r2SCAN+rVV10 predicts that tetragonal francium lead chloride FrPb2Cl5 in I4/mcm has an effective mass of electrons of 0.79 m0.
DFT-r2SCAN predicts that monoclinic strontium silver vanadium oxide SrAgVO4 in P21/m has an effective mass of electrons of 1.50 m0.
DFT-r2SCAN gives tetragonal ClFYb in P4/nmm an effective mass of electrons of 0.61 m0.
r2SCAN+rVV10 gives BaYAlTe4 in P21/m an effective mass of electrons of 0.51 m0.
r2SCAN+rVV10 gives monoclinic C6H7N3O2 in P21/c an effective mass of electrons of 16.00 m0.
r2SCAN+U predicts that monoclinic copper manganese vanadium oxide CuMnV4O12 in C2 has an effective mass of electrons of 4.80 m0.
DFT-r2SCAN predicts that tetragonal rubidium calcium hydride Rb3Ca2H7 in I4/mmm has an effective mass of electrons of 0.84 m0.
r2SCAN+U predicts that rhombohedral silver manganese chloride Ag2Mn3Cl8 in R-3m has an effective mass of electrons of 0.41 m0.